Computed values

Crystal, System, Method, Remark, Result
"m-HfO2 (011) slab in vacuum (P21/c, 8 cation layers)", "surface cell: 2 × 1, adsorbates: none", r2SCAN+rVV10, not checked against measurements, "mean cation Bader charge in cation layer 1 (counted from the surface, mean of both faces) 2.58 e; mean cation Bader charge in cation layer 2 (counted from the surface, mean of both faces) 2.64 e; mean cation Bader charge in cation layer 3 (counted from the surface, mean of both faces) 2.65 e; mean cation Bader charge in cation layer 4 (counted from the surface, mean of both faces) 2.65 e"
"freestanding ZrO2 membrane with (001) faces and 6 cation layers, derived from the polar oIII polymorph (Pca2_1)", "bulk P ∥ c, clean slab, +/− faces set by P as cut", r2SCAN+rVV10, "not checked against measurements; the film left that phase as it relaxed, and what it became depends on the search", mean cation Bader charge in cation layer 1 (counted from the polarization's positive face) 2.60 e; mean cation Bader charge in cation layer 2 (counted from the polarization's positive face) 2.66 e; mean cation Bader charge in cation layer 3 (counted from the polarization's positive face) 2.67 e; mean cation Bader charge in cation layer 4 (counted from the polarization's positive face) 2.67 e; mean cation Bader charge in cation layer 5 (counted from the polarization's positive face) 2.66 e; mean cation Bader charge in cation layer 6 (counted from the polarization's positive face) 2.60 e
free-standing (110) slab of tetragonal (P42/nmc) Hf0.5Zr0.5O2 with 7 cation layers, "clean slab, Hf and Zr on alternating planes, indexed to a 3.6 × 3.6 × 5.2 Å bulk cell", r2SCAN+rVV10, "not checked against measurements; the film left that phase as it relaxed, and what it became depends on the search", mean cation Bader charge in cation layer 1 (counted from the face with the higher vacuum level) 2.60 e; mean cation Bader charge in cation layer 2 (counted from the face with the higher vacuum level) 2.65 e; mean cation Bader charge in cation layer 3 (counted from the face with the higher vacuum level) 2.66 e; mean cation Bader charge in cation layer 4 (counted from the face with the higher vacuum level) 2.66 e; mean cation Bader charge in cation layer 5 (counted from the face with the higher vacuum level) 2.66 e; mean cation Bader charge in cation layer 6 (counted from the face with the higher vacuum level) 2.66 e